Calculated properties

| formula | symmetry | system | theory | remark | result |
|---|---|---|---|---|---|
| orthorhombic B4Fe2Mn3W | Amm2 | - | DFT-r2SCAN | doubtful: it includes the strain energy of another functional's geometry | formation energy from the elements -0.33 eV atom⁻¹ |
| Ga2AlBAs4 | Cm | - | DFT-r2SCAN | - | theoretical direct band gap 0.937 eV |
| trigonal As2GaIn2Sb | P-3m1 | Si_Ga, 1 out of 4 | MS-B86bl | - | average DOS within approximately ±0.4 eV of the Fermi level 0.455 states/eV per atom |
| Ga4Al2As5Sb | P1 | Se substituting for As (site 2 of 5), 1 in 10 | DFT-HSE06 | - | theoretical largest spacing between adjacent energy levels near the Fermi level 1.049 eV; theoretical HOMO-LUMO gap 0.000 eV |